| Compound | Space group | Case | Functional | Remark | Surface energy γ [J/m2] |
|---|---|---|---|---|---|
| CoSn | P6/mmm | (0001) surface | DFT-r2SCAN | - | 1.1 |
| Na2PbCd3O6 (sodium lead cadmium oxide) | P3_112, no. 151 | (11-23) surface plane | DFT-r2SCAN | may be polar | 0.8 |
| AsTeSe4 (201) surface | C2/m, no. 12 | - | r2SCAN+D4 | perhaps lowered by a distortion | 0.2 |
| DyCuSi (dysprosium copper silicide) | P6_3/mmc, no. 194 | (10-12) surface plane | DFT-r2SCAN | - | 1.4 |
| Sc3AlTa4O16 | P-1 | (100) surface | DFT-r2SCAN | - | 1.1 |
| CaLaAgSeS2 (010) surface | Imm2, no. 44 | - | DFT-r2SCAN | - | 0.5 |
| copper(I) dicyanamide (010) surface | Cmcm, no. 63 | - | r2SCAN+rVV10 | - | 0.2 |
| LiScMo3O8 | P63mc | (10-13) surface | r2SCAN+U | may be polar | 1.4 |
| Ca2WO5 (calcium tungsten oxide) | P2_1, no. 4 | (21-1) surface plane | r2SCAN+U | - | 0.7 |
| AgBi3 intermetallic | R-3m, no. 166 | (10-14) surface plane | r2SCAN+rVV10 | - | 0.5 |
| BaSr7Ga4Nb4O24 | P3m1 | (01-11) surface | DFT-r2SCAN | perhaps lowered by a distortion | 1.2 |
| ordered ZnSe0.2S0.8 (101) surface | I-4m2, no. 119 | - | DFT-r2SCAN | - | 0.6 |
| PbGdFeTiO6 (110) surface | Pc, no. 7 | - | DFT-r2SCAN | may be polar | 1.1 |
| B6TeO12 | R-3 | (0001) surface | DFT-r2SCAN | may be polar | 0.8 |
| CsSrAsSe4 (210) surface | Pnma, no. 62 | - | r2SCAN+rVV10 | - | 0.3 |
| MgSc2S4 | Fd-3m | (210) surface | r2SCAN+rVV10 | - | 0.9 |
| ZrW2N4 (zirconium tungsten nitride) | Pbcn, no. 60 | (110) surface plane | DFT-r2SCAN | - | 2.6 |
| Li10Au3Zn4GaAl2As10 | C2 | (131) surface | DFT-r2SCAN | - | 0.6 |
| In2TiS5 (indium titanium sulfide) | C2/m, no. 12 | (111) surface plane | r2SCAN+rVV10 | - | 0.5 |
| Mg3PdP2 | P-4m2 | (112) surface | DFT-r2SCAN | - | 0.7 |
| Fe2HfGe (iron hafnium germanide) | Fm-3m, no. 225 | (331) surface plane, spin-unpolarized | r2SCAN+rVV10 | - | 3.1 |
| KNaSb2Se4 (-122) surface | P1, no. 1 | - | r2SCAN+rVV10 | - | 0.2 |
| AgCdBS3 (010) surface | Cc, no. 9 | - | r2SCAN+rVV10 | - | 0.5 |
| SmAcBe2O5 (samarium actinium beryllium oxide) | P2_1/c, no. 14 | (110) surface plane | DFT-r2SCAN | - | 1.3 |